Calculated properties

According to HSE06 with spin–orbit coupling, p-type transport in AgInGeS4 [I-4] has a Seebeck coefficient at 600 K (doping 1e+18 per cm³) of 796 μV/K, a Seebeck coefficient at 600 K (doping 1e+19 per cm³) of 598 μV/K, a Seebeck coefficient at 600 K (doping 1e+20 per cm³) of 400 μV/K and a Seebeck coefficient at 600 K (doping 1e+21 per cm³) of 206 μV/K.
According to HSE06 with spin–orbit coupling, electrons in GeNb2O6 [C2/c] has a Seebeck coefficient at 600 K (doping 1e+18 per cm³) of -743 μV/K, a Seebeck coefficient at 600 K (doping 1e+19 per cm³) of -545 μV/K, a Seebeck coefficient at 600 K (doping 1e+20 per cm³) of -347 μV/K and a Seebeck coefficient at 600 K (doping 1e+21 per cm³) of -157 μV/K.
According to HSE06 with spin–orbit coupling, holes in KBrF6 [R-3m] has a Seebeck coefficient at 600 K (doping 1e+18 per cm³) of 784 μV/K, a Seebeck coefficient at 600 K (doping 1e+19 per cm³) of 585 μV/K, a Seebeck coefficient at 600 K (doping 1e+20 per cm³) of 387 μV/K and a Seebeck coefficient at 600 K (doping 1e+21 per cm³) of 195 μV/K.
According to r2SCAN with spin–orbit coupling, p-type transport in Ba4B2ON4 [Cmce] has a Seebeck coefficient at 600 K (doping 1e+18 per cm³) of 720 μV/K, a Seebeck coefficient at 600 K (doping 1e+19 per cm³) of 522 μV/K, a Seebeck coefficient at 600 K (doping 1e+20 per cm³) of 324 μV/K and a Seebeck coefficient at 600 K (doping 1e+21 per cm³) of 131 μV/K.
At the HSE06 with spin–orbit coupling level, holes in BaSi4O9 [P321] shows a Seebeck coefficient at 600 K (doping 1e+18 per cm³) of 730 μV/K, a Seebeck coefficient at 600 K (doping 1e+19 per cm³) of 531 μV/K, a Seebeck coefficient at 600 K (doping 1e+20 per cm³) of 334 μV/K and a Seebeck coefficient at 600 K (doping 1e+21 per cm³) of 143 μV/K.
At the r2SCAN with spin–orbit coupling level, n-type conduction in ordered Hg0.8Zn0.2Te [R3m] (remark: The undoped crystal's own electrons and holes change the coefficient by 10 μV/K or more up to 10¹⁸ per cm³ at 300 K, up to 10¹⁹ at 600 K and up to 10¹⁹ at 900 K, and the second set's often at heavier doping and lower temperature too. Those values hang on the overlap, and on giving electrons and holes the same relaxation time. r2SCAN can close a real gap) shows a Seebeck coefficient at 600 K (doping 1e+18 per cm³) of -70 μV/K and a Seebeck coefficient at 600 K (doping 1e+19 per cm³) of -90 μV/K.
At the HSE06 with spin–orbit coupling level, electrons in Cs2PaF7 [C2/c] (remark: The electrons are so heavy that they may hop rather than move in bands, which the calculation assumes) shows a Seebeck coefficient at 600 K (doping 1e+18 per cm³) of -891 μV/K, a Seebeck coefficient at 600 K (doping 1e+19 per cm³) of -693 μV/K, a Seebeck coefficient at 600 K (doping 1e+20 per cm³) of -494 μV/K and a Seebeck coefficient at 600 K (doping 1e+21 per cm³) of -297 μV/K.
At the r2SCAN with spin–orbit coupling level, p-type transport in NaNdSe2 [R-3m] shows a Seebeck coefficient at 600 K (doping 1e+18 per cm³) of 659 μV/K, a Seebeck coefficient at 600 K (doping 1e+19 per cm³) of 461 μV/K, a Seebeck coefficient at 600 K (doping 1e+20 per cm³) of 267 μV/K and a Seebeck coefficient at 600 K (doping 1e+21 per cm³) of 97 μV/K.
According to HSE06 with spin–orbit coupling, p-type transport in NO3Br [P2_12_12_1] has a Seebeck coefficient at 600 K (doping 1e+18 per cm³) of 685 μV/K, a Seebeck coefficient at 600 K (doping 1e+19 per cm³) of 487 μV/K, a Seebeck coefficient at 600 K (doping 1e+20 per cm³) of 293 μV/K and a Seebeck coefficient at 600 K (doping 1e+21 per cm³) of 133 μV/K.
According to r2SCAN with spin–orbit coupling, p-type transport in CaFe2O4-type SrSc2O4 has a Seebeck coefficient at 600 K (doping 1e+18 per cm³) of 761 μV/K, a Seebeck coefficient at 600 K (doping 1e+19 per cm³) of 562 μV/K, a Seebeck coefficient at 600 K (doping 1e+20 per cm³) of 365 μV/K and a Seebeck coefficient at 600 K (doping 1e+21 per cm³) of 176 μV/K.
According to HSE06 with spin–orbit coupling, p-type transport in Ag2SnTe2S [Cmc2_1] has a Seebeck coefficient at 600 K (doping 1e+18 per cm³) of 398 μV/K, a Seebeck coefficient at 600 K (doping 1e+19 per cm³) of 454 μV/K, a Seebeck coefficient at 600 K (doping 1e+20 per cm³) of 259 μV/K and a Seebeck coefficient at 600 K (doping 1e+21 per cm³) of 77 μV/K.
At the r2SCAN with spin–orbit coupling level, electrons in SrYCuTe2Se [Cmcm] (remark: The undoped crystal's own electrons and holes change the coefficient by 10 μV/K or more up to 10¹⁸ per cm³ at 900 K, and the second set's often at heavier doping and lower temperature too. Those values hang on the gap, and on giving electrons and holes the same relaxation time. r2SCAN usually makes a gap too narrow. HSE06 gives these bands a gap of 1.10 eV) shows a Seebeck coefficient at 600 K (doping 1e+18 per cm³) of -507 μV/K, a Seebeck coefficient at 600 K (doping 1e+19 per cm³) of -312 μV/K and a Seebeck coefficient at 600 K (doping 1e+20 per cm³) of -136 μV/K.
According to HSE06 with spin–orbit coupling, p-type transport in ZrP2S6 [P4_2/m] has a Seebeck coefficient at 600 K (doping 1e+18 per cm³) of 689 μV/K, a Seebeck coefficient at 600 K (doping 1e+19 per cm³) of 491 μV/K, a Seebeck coefficient at 600 K (doping 1e+20 per cm³) of 294 μV/K and a Seebeck coefficient at 600 K (doping 1e+21 per cm³) of 108 μV/K.
According to r2SCAN with spin–orbit coupling, p-type transport in MgSeO4 [Pnma] has a Seebeck coefficient at 600 K (doping 1e+18 per cm³) of 763 μV/K, a Seebeck coefficient at 600 K (doping 1e+19 per cm³) of 565 μV/K, a Seebeck coefficient at 600 K (doping 1e+20 per cm³) of 368 μV/K and a Seebeck coefficient at 600 K (doping 1e+21 per cm³) of 176 μV/K.
According to r2SCAN with spin–orbit coupling, electrons in Ca2Bi [I4/mmm] (remark: The undoped crystal's own electrons and holes change the coefficient by 10 μV/K or more up to 10¹⁹ per cm³ at 300 K, up to 10²⁰ at 600 K and up to 10²⁰ at 900 K, and the second set's often at heavier doping and lower temperature too. Those values hang on the gap, and on giving electrons and holes the same relaxation time. r2SCAN usually makes a gap too narrow. HSE06 gives these bands a gap of 0.44 eV) has a Seebeck coefficient at 600 K (doping 1e+18 per cm³) of -94 μV/K, a Seebeck coefficient at 600 K (doping 1e+19 per cm³) of -104 μV/K, a Seebeck coefficient at 600 K (doping 1e+20 per cm³) of -145 μV/K and a Seebeck coefficient at 600 K (doping 1e+21 per cm³) of -51 μV/K.
At the HSE06 with spin–orbit coupling level, p-type transport in Na2PtO3 [Fddd] shows a Seebeck coefficient at 600 K (doping 1e+18 per cm³) of 780 μV/K, a Seebeck coefficient at 600 K (doping 1e+19 per cm³) of 581 μV/K, a Seebeck coefficient at 600 K (doping 1e+20 per cm³) of 383 μV/K and a Seebeck coefficient at 600 K (doping 1e+21 per cm³) of 189 μV/K.
At the HSE06 level, n-type conduction in ErBi2O4Cl [P4/mmm] shows a Seebeck coefficient at 600 K (doping 1e+18 per cm³) of -424 μV/K, a Seebeck coefficient at 600 K (doping 1e+19 per cm³) of -232 μV/K and a Seebeck coefficient at 600 K (doping 1e+20 per cm³) of -81 μV/K.
At the HSE06 with spin–orbit coupling level, p-type transport in GaAl2P3 [Cc] shows a Seebeck coefficient at 600 K (doping 1e+18 per cm³) of 663 μV/K, a Seebeck coefficient at 600 K (doping 1e+19 per cm³) of 465 μV/K, a Seebeck coefficient at 600 K (doping 1e+20 per cm³) of 271 μV/K and a Seebeck coefficient at 600 K (doping 1e+21 per cm³) of 102 μV/K.
According to HSE06 with spin–orbit coupling, n-type conduction in quartz-type BPO4 has a Seebeck coefficient at 600 K (doping 1e+18 per cm³) of -506 μV/K, a Seebeck coefficient at 600 K (doping 1e+19 per cm³) of -310 μV/K and a Seebeck coefficient at 600 K (doping 1e+20 per cm³) of -134 μV/K.
According to r2SCAN with spin–orbit coupling, n-type conduction in BaPt(SO4)2 [C2/m] has a Seebeck coefficient at 600 K (doping 1e+18 per cm³) of -762 μV/K, a Seebeck coefficient at 600 K (doping 1e+19 per cm³) of -563 μV/K, a Seebeck coefficient at 600 K (doping 1e+20 per cm³) of -364 μV/K and a Seebeck coefficient at 600 K (doping 1e+21 per cm³) of -157 μV/K.
According to r2SCAN with spin–orbit coupling, p-type transport in YBr3 [R-3] has a Seebeck coefficient at 600 K (doping 1e+18 per cm³) of 661 μV/K, a Seebeck coefficient at 600 K (doping 1e+19 per cm³) of 464 μV/K, a Seebeck coefficient at 600 K (doping 1e+20 per cm³) of 271 μV/K and a Seebeck coefficient at 600 K (doping 1e+21 per cm³) of 113 μV/K.
At the r2SCAN with spin–orbit coupling level, p-type transport in Cd2GeAs4 [Pnma] (remark: The undoped crystal's own electrons and holes change the coefficient by 10 μV/K or more up to 10¹⁸ per cm³ at 600 K and up to 10¹⁹ at 900 K, and the second set's often at heavier doping and lower temperature too. Those values, of which some even have their sign reversed, hang on the gap, and on giving electrons and holes the same relaxation time. r2SCAN usually makes a gap too narrow. HSE06 gives these bands a gap of 0.66 eV) shows a Seebeck coefficient at 600 K (doping 1e+18 per cm³) of 158 μV/K, a Seebeck coefficient at 600 K (doping 1e+19 per cm³) of 316 μV/K, a Seebeck coefficient at 600 K (doping 1e+20 per cm³) of 156 μV/K and a Seebeck coefficient at 600 K (doping 1e+21 per cm³) of 70 μV/K.
According to r2SCAN with spin–orbit coupling, holes in La2OS2 [P21/c] has a Seebeck coefficient at 600 K (doping 1e+18 per cm³) of 671 μV/K, a Seebeck coefficient at 600 K (doping 1e+19 per cm³) of 473 μV/K, a Seebeck coefficient at 600 K (doping 1e+20 per cm³) of 276 μV/K and a Seebeck coefficient at 600 K (doping 1e+21 per cm³) of 93 μV/K.
At the HSE06 with spin–orbit coupling level, p-type transport in CaSn5Te6 [C2/m] shows a Seebeck coefficient at 600 K (doping 1e+18 per cm³) of 465 μV/K, a Seebeck coefficient at 600 K (doping 1e+19 per cm³) of 298 μV/K, a Seebeck coefficient at 600 K (doping 1e+20 per cm³) of 168 μV/K and a Seebeck coefficient at 600 K (doping 1e+21 per cm³) of 65 μV/K.